First-principles data

crystal; symmetry; theory; formation energy from the elements [eV atom⁻¹]
LiTiPdGa; F-43m; PBEsol; -0.60